Computed values

With DFT (r2SCAN), we obtain for La2Ag3ZnSn4 (space group P-4m2) a total DOS at the Fermi energy calculated with SOC of 0.28 per eV per atom.